Compound & Symmetry & System & Theory & Remark & Result \\
\hline
FeZrF6 & Immm, #71 & - & r2SCAN+U & - & mean voltage with Li down to 1.5 V 2.72 V; capacity for Li down to 1.5 V 205 mAh/g; change of volume with Li down to 1.5 V -21 % \\
sodium hexafluorobismuthate & R-3, #148 & - & DFT (r2SCAN) & - & mean voltage with Li down to 1.5 V 3.78 V; capacity for Li down to 1.5 V 387 mAh/g; change of volume with Li down to 1.5 V 12 % \\
YCu3O6 & C2/m, #12 & metal: Li, role: cathode & DFT (r2SCAN) & - & mean voltage with Li down to 1.5 V 2.39 V; capacity for Li down to 1.5 V 642 mAh/g; change of volume with Li down to 1.5 V 40 % \\
BiCd4O(BO3)3 & Cm, #8 & - & DFT (r2SCAN) & - & mean voltage with Li down to 1.5 V 2.10 V; capacity for Li down to 1.5 V 346 mAh/g; change of volume with Li down to 1.5 V 50 % \\
GeVO4 & I4_1md, #109 & metal: Li, role: cathode & DFT (r2SCAN) & - & mean voltage with Li down to 1.5 V 2.37 V; capacity for Li down to 1.5 V 429 mAh/g; change of volume with Li down to 1.5 V 86 % \\
Cs2FeF6 & I4/mmm, #139 & - & r2SCAN+U & - & mean voltage with Li down to 1.5 V 3.22 V; capacity for Li down to 1.5 V 246 mAh/g; change of volume with Li down to 1.5 V 3 % \\
Li2PbCl6 & P-31c, #163 & - & r2SCAN+rVV10 & - & mean voltage with Li down to 1.5 V 3.14 V; capacity for Li down to 1.5 V 247 mAh/g; change of volume with Li down to 1.5 V 13 % \\
Cu2Mg(PO4)2 & P1, #1 & - & DFT (r2SCAN) & - & mean voltage with Li down to 1.5 V 2.93 V; capacity for Li down to 1.5 V 412 mAh/g; change of volume with Li down to 1.5 V 26 %; share of the capacity that fully reducing Cu could supply 76 % \\
CaBiF7 & P2_1/m, #11 & - & DFT (r2SCAN) & - & mean voltage with Li down to 1.5 V 3.94 V; capacity for Li down to 1.5 V 351 mAh/g; change of volume with Li down to 1.5 V 10 % \\
Cr3O8 & P-1, #2 & metal: Li, role: cathode, start: crystal & r2SCAN+U & the crystal is unstable & mean voltage with Li down to 1.5 V 3.29 V \\
AgPbF6 & P-1, #2 & - & DFT (r2SCAN) & - & mean voltage with Li down to 1.5 V 3.97 V; capacity for Li down to 1.5 V 375 mAh/g; change of volume with Li down to 1.5 V 17 % \\
KNaPbCl6 & P2_1, #4 & - & r2SCAN+rVV10 & - & mean voltage with Li down to 1.5 V 3.04 V; capacity for Li down to 1.5 V 222 mAh/g; change of volume with Li down to 1.5 V 10 % \\